Computed values

1. Ag<sub>3</sub>Tl<sub>3</sub>Te<sub>5</sub>Se (Cm): r²SCAN average DOS within approximately ±0.4 eV of the Fermi level 0.609 states/eV per atom, Γ-point frequency of the computational cell's topmost phonon branch 124.2 1/cm, enthalpy of mixing ΔH<sub>mix</sub> from the R-3m end members AgTlSe<sub>2</sub> and AgTlTe<sub>2</sub> 3.200 meV/atom
2. Nb<sub>4</sub>CN<sub>3</sub> (Fmm2): r2SCAN+SOC average DOS within approximately ±0.4 eV of the Fermi level 0.360 states/eV per atom, enthalpy of mixing ΔH<sub>mix</sub> from the P-6m2 end members NbN and NbC -28.51 meV/atom
3. ordered FeSi<sub>0.25</sub>Ge<sub>0.75</sub> (Im-3m): HSE06 (remark: doubtful) average DOS within approximately ±0.4 eV of the Fermi level 0.111 states/eV per atom
4. YScAg<sub>3</sub> (Cmcm): r2SCAN+D3(BJ)-ATM+SOC average DOS within approximately ±0.4 eV of the Fermi level 0.616 states/eV per atom, enthalpy of mixing ΔH<sub>mix</sub> from the I4/mmm end members Sc<sub>2</sub>Ag<sub>3</sub> and Y<sub>2</sub>Ag<sub>3</sub> 14.48 meV/atom
5. CaAgAuIn (F-43m): HSE06 average DOS within approximately ±0.4 eV of the Fermi level 0.340 states/eV per atom, enthalpy of mixing ΔH<sub>mix</sub> from the Fm-3m end members CaAg<sub>2</sub>In and CaAu<sub>2</sub>In -10.88 meV/atom
6. Sn5GeSi3C3 (Cm), +2% biaxial strain in the (010) plane, other dimensions held: r2SCAN+SOC average DOS within approximately ±0.4 eV of the Fermi level 0.097 states/eV per atom
7. Pd<sub>9</sub>CdIn<sub>2</sub> (P-3m1): revTPSS average DOS within approximately ±0.4 eV of the Fermi level 0.841 states/eV per atom
8. Zr<sub>8</sub>AgAuGa<sub>2</sub> (P422): r²SCAN average DOS within approximately ±0.4 eV of the Fermi level 1.082 states/eV per atom, enthalpy of mixing ΔH<sub>mix</sub> from the I422 end members Zr<sub>4</sub>AgGa and Zr<sub>4</sub>AuGa 0.189 meV/atom
9. Ta<sub>8</sub>AlGaGe<sub>2</sub> (P422), biaxial ε<sub>∥</sub> = -1.2%, (001) plane: r2SCAN+SOC average DOS within approximately ±0.4 eV of the Fermi level 0.516 states/eV per atom, strain-induced change in total energy 6.200 meV/atom, mean in-plane normal stress in the tension-positive convention -4.624 GPa
10. rock-salt HfC (Fm-3m): r2SCAN+rVV10 average DOS within approximately ±0.4 eV of the Fermi level 0.121 states/eV per atom
11. Ba2Au2Ag2Sn3Ge (C2): PBEsol average DOS within approximately ±0.4 eV of the Fermi level 0.371 states/eV per atom, G<sub>H</sub> 27.82 GPa, E<sub>VRH</sub> 72.86 GPa, Γ-point frequency of the computational cell's topmost phonon branch 198.3 1/cm, Poisson's ratio from the Hill-averaged bulk and shear moduli 0.309, v<sub>L</sub> (polycrystal) 3.394 km s⁻¹
12. Ga<sub>4</sub>AlP<sub>2</sub>N<sub>2</sub>Sb (Imm2): r2SCAN+SOC average DOS within approximately ±0.4 eV of the Fermi level 0.086 states/eV per atom
13. NiPt5Cu4Ga2 (C2/m), at 8 GPa: PBEsol average DOS within approximately ±0.4 eV of the Fermi level 0.429 states/eV per atom
14. PbGe<sub>3</sub>Si<sub>8</sub> (P3m1): r2SCAN+SOC average DOS within approximately ±0.4 eV of the Fermi level 0.089 states/eV per atom
15. BaY<sub>2</sub>O<sub>3</sub> (C2/m): PBEsol+U+SOC average DOS within approximately ±0.4 eV of the Fermi level 0.356 states/eV per atom
16. Ta<sub>2</sub>V<sub>2</sub>WCr (P4mm): r²SCAN average DOS within approximately ±0.4 eV of the Fermi level 1.066 states/eV per atom, Γ-point frequency of the computational cell's topmost phonon branch 299.7 1/cm, enthalpy of mixing ΔH<sub>mix</sub> from the P4/mmm end members Ta<sub>4</sub>WCr and V<sub>4</sub>WCr 20.45 meV/atom
17. ordered Nb<sub>2</sub>Te<sub>0.5</sub>Se<sub>0.5</sub> (Imma): optB88-vdW average DOS within approximately ±0.4 eV of the Fermi level 0.633 states/eV per atom, enthalpy of mixing ΔH<sub>mix</sub> from the P4/nmm end members Nb<sub>2</sub>Se and Nb<sub>2</sub>Te -8.387 meV/atom
18. GeSi<sub>5</sub>C<sub>5</sub>Sn (P3m1), biaxial ε<sub>∥</sub> = +1.6%, (0001) plane: GFN1-xTB (tight binding) average DOS within approximately ±0.4 eV of the Fermi level 0.067 states/eV per atom, strain-induced change in total energy 7.035 meV/atom, mean in-plane normal stress in the tension-positive convention 5.253 GPa
19. TaSn<sub>3</sub>S<sub>5</sub>Se<sub>3</sub> (Pm): BEEF-vdW (remark: doubtful: it relaxed to a cell whose proportions differ from the given one's by over 8%) average DOS within approximately ±0.4 eV of the Fermi level 0.183 states/eV per atom
20. Ti<sub>2</sub>Nb<sub>4</sub>CN<sub>5</sub> (P3m1): HSE06 average DOS within approximately ±0.4 eV of the Fermi level 0.227 states/eV per atom, spin polarization P close to the Fermi level 29.00 %, maximum atom-resolved spin moment 0.573 μ_B
21. Ti<sub>6</sub>Al<sub>3</sub>C<sub>2</sub>N (Cm): PBEsol average DOS within approximately ±0.4 eV of the Fermi level 0.443 states/eV per atom, G<sub>H</sub> 117.7 GPa, E<sub>VRH</sub> 279.5 GPa, Γ-point frequency of the computational cell's topmost phonon branch 696.7 1/cm, enthalpy of mixing ΔH<sub>mix</sub> from the R3m end members Ti<sub>2</sub>AlN and Ti<sub>2</sub>AlC -8.896 meV/atom, Poisson's ratio from the Hill-averaged bulk and shear moduli 0.187
22. Pt<sub>4</sub>S<sub>2</sub>Se<sub>5</sub>Te (P3m1), +1.5% (0001) biaxial strain, out-of-plane dimension fixed: optB88-vdW average DOS within approximately ±0.4 eV of the Fermi level 0.277 states/eV per atom
23. NbP (I41md): LDA average DOS within approximately ±0.4 eV of the Fermi level 0.258 states/eV per atom
24. C15 ZrCr<sub>2</sub> (Fd-3m): mBEEF average DOS within approximately ±0.4 eV of the Fermi level 0.832 states/eV per atom
25. LuScIn<sub>4</sub>S<sub>8</sub> (C2/m), biaxial ε<sub>∥</sub> = -1%, (010) plane: PBEsol average DOS within approximately ±0.4 eV of the Fermi level 0.381 states/eV per atom, strain-induced change in total energy 1.055 meV/atom, mean in-plane normal stress in the tension-positive convention -0.711 GPa
26. ordered W<sub>0.75</sub>Mo<sub>0.25</sub>Ta<sub>2</sub> (Immm), external pressure of 8 GPa: r²SCAN average DOS within approximately ±0.4 eV of the Fermi level 0.884 states/eV per atom
27. Sc<sub>4</sub>Bi<sub>3</sub>SbSe<sub>4</sub> (I4mm): N12 average DOS within approximately ±0.4 eV of the Fermi level 0.461 states/eV per atom, enthalpy of mixing ΔH<sub>mix</sub> from the P4/nmm end members ScSbSe and ScBiSe 2.900 meV/atom
28. MnRh<sub>2</sub>Al<sub>3</sub> (P4/mmm): revTPSS average DOS within approximately ±0.4 eV of the Fermi level 0.365 states/eV per atom, spin polarization P close to the Fermi level -5.64 %, maximum atom-resolved spin moment 2.446 μ_B
29. CaPb<sub>3</sub> (Pm-3m): LDA average DOS within approximately ±0.4 eV of the Fermi level 0.415 states/eV per atom
30. Cu<sub>2</sub>SiO<sub>4</sub> (I-42d), +1.6% (001) biaxial strain, out-of-plane dimension fixed: r2SCAN+D4 average DOS within approximately ±0.4 eV of the Fermi level 0.400 states/eV per atom, spin polarization P close to the Fermi level -80.41 %, maximum atom-resolved spin moment 0.701 μ_B, strain-induced change in total energy 5.772 meV/atom, mean in-plane normal stress in the tension-positive convention 5.038 GPa
31. ZrCuAl (P-6m2): PBEsol average DOS within approximately ±0.4 eV of the Fermi level 0.630 states/eV per atom, G<sub>H</sub> 56.73 GPa, E<sub>VRH</sub> 147.2 GPa, elastic tensor component C<sub>11</sub> 221.9 GPa, elastic tensor component C<sub>12</sub> 71.80 GPa, elastic tensor component C<sub>13</sub> 108.6 GPa
32. NiYSe (Amm2): rVV10 average DOS within approximately ±0.4 eV of the Fermi level 0.531 states/eV per atom